DFT results

According to MACE-MPA-0 (machine-learned potential), TiVWGe6 in P2 has a volume per atom of 15 Å³ per atom.
According to DFT (PBE), Hf3Si3N8 in P-6 has a crystallographic density Dx of 6.323 g/cc, a mean nearest-neighbor separation of 1.838 Å, a lattice parameter a of 8.370 Å, a cell length c of 3.167 Å and an average Hf-site bond length (4 nearest neighbors) of 2.030 Å.
According to r2SCAN meta-GGA, ordered GaAs0.5Sb0.5 in P3m1 has a volume per atom of 26 Å³ per atom.
According to DFT-LDA, Cu2PbSnS5 in P3m1 has a volume per atom of 18 Å³ per atom.